Task: estimate the HSE06 on r2SCAN geometries result for an extra Ge atom in organosilicate glass (SiCOH) with one methyl group to three Si (mean over cells' lowest sites) (remark: not checked against measurements; the glass is a bond-switching model).
Answer: charge-state transition level (+/2+) referenced to the VBM 2.61 eV and charge-state transition level (0/+) referenced to the VBM 2.75 eV